First-principles data

Q: What does r²SCAN give for amorphous indium gallium tin oxide (In:Ga:Sn = 4:1:1 in atomic ratio) with interstitial hydrogen (structure 6, 155 atoms per cell) (remark: a learned potential made the glass; the activation energy is too high, to judge by measurements on In-Ga-Zn oxides)?
A: The minimax barrier for long-range diffusion starting at the lowest-energy site, charge state +1 is 1.44 eV.

Task: estimate the HSE result for interstitial H in non-crystalline In-Ti oxide of metal ratio In:Ti = 5:1 (averaged over samples) (remark: a learned potential made the glass; the activation energy is too high, to judge by measurements on In-Ga-Zn oxides).
Answer: minimax barrier for long-range diffusion starting at the lowest-energy site, charge state +1 1.37 eV